DFT results

YFe2Si2 (I4/mmm), no spin by r²SCAN -> theoretical band gap 0.00 eV